Simulation summary

With HSE06, we obtain for magnesium tin sulfide (Mg$_3$SnS$_4$) [P4/mmm, No. 123] an atomic volume of 19.6 Å³ per atom.
With r2SCAN, we obtain for zirconium nickel silicide (ZrNiSi) [P6$_3$mc, No. 186] a ρ$_0$ × λ (∥ c) of 57.22 10⁻¹⁶ Ω m².